Simulation summary

zinc-blende GaSb (F-43m), Sb on Ga's site, charge 0 by r2SCAN meta-GGA (remark: such values missed their lab check, which had only other elements; one k-point can split like atoms by about 0.3 eV) → mean initial-state Sb 3d binding energy shift of 3 atoms at 5.1 Å from the defect centre, relative to the pristine crystal 0.07 eV